Simulation summary

ordered W0.5Mo0.5O3 (P4/mmm); LDA (VWN) (remark: doubtful); density of states N(E) averaged over approximately EF ± 0.2 eV: 0.088 states/eV per atom